DFT results

| formula | space group | case | method | result |
|---|---|---|---|---|
| GaCl2I | C2/m | at 4.5 GPa | optPBE-vdW | cell volume per atom 27.3 Å³/atom |
| LaAg<sub>2</sub>Ca | Fm-3m, No. 225 | fixed CaMg<sub>2</sub>La cell | DFT (r2SCAN) | density of states within about 0.2 eV of the Fermi energy 0.886 states/eV per atom; mean Fermi velocity ⟨v<sub>F</sub>⟩ 4.234 10⁵ m/s |